Calculated properties

formula & case & theory & remark & share of the conduction band edge on Sb [%] & spin splitting of the conduction band edge (minority minus majority) [eV] \\
\hline
2H-WS$_2$:Sb (P63/mmc, 6.25% S-site substitution, [Sb] = 2.3×10²¹ cm⁻³) & non-SOC calculation, bulk layered phase, ordered array of charge-neutral dopants, undoped lattice constants from r2SCAN+rVV10 & TASK on r²SCAN+rVV10 geometries & not checked against measurements; its carriers are neither clearly free nor bound & 2.9 & 0.028 \\